formula & system & theory & remark & nuclear quadrupole coupling constant C_Q of ¹⁷O [MHz] & EFG asymmetry parameter η \\
\hline
amorphous InGaZnO4 & O atom (bonded to 3 In and 1 Zn; 2.98 Å from the defect) at interstitial H (charge -1; as H on metal; nearest metals In at 1.9 Å, In at 2.0 Å, Zn at 3.3 Å, Zn at 3.3 Å and Ga at 3.3 Å) & r2SCAN meta-GGA & such values missed their lab check; a learned potential made the glass; usually not the lowest form at this charge; the sign means little, as η is near 1 & 2.31 & 0.91 \\